Q: What does r²SCAN give for an (010)-oriented 180° domain boundary in polar orthorhombic ZrO2, space group Pca2_1 (with the tetragonal pattern reversed and the polar layers shifted by half a cell, strained across the polar axis by 0% along a and -1.5% along b) (remark: not checked against measurements)?
A: The domain wall formation energy per unit area is 257.6 mJ/m², the barrier for the whole wall to move one step, with oxygen staying in its cation tetrahedron is 426.9 mJ/m² and the polarization discontinuity across the wall, O retained in its cation tetrahedron is 109.1 μC cm⁻².

Q: What does HSE06 on r2SCAN+rVV10 geometries give for an (010)-oriented 180° domain boundary in polar orthorhombic Hf0.5Zr0.5O2, space group Pca2_1 (with the tetragonal pattern reversed and the polar layers shifted by half a cell, cations ordered in planes that alternate along c, at -3% biaxial strain across the polar axis) (remark: not checked against measurements)?
A: The domain wall formation energy per unit area is 232.5 mJ/m² and the barrier for the whole wall to move one step, with oxygen staying in its cation tetrahedron is 301.3 mJ/m².

Task: estimate the HSE06 on r2SCAN+rVV10 geometries result for the 180° domain wall on (010) in polar orthorhombic (Pca21) HfO2 (with the tetragonal pattern reversed and the polar layers shifted by half a cell, strained across the polar axis by 0% along a and -1.5% along b) (remark: not checked against measurements; the cell's two walls differ).
Answer: domain wall formation energy per unit area 277.3 mJ/m² and barrier for the whole wall to move one step, with oxygen staying in its cation tetrahedron 549.0 mJ/m²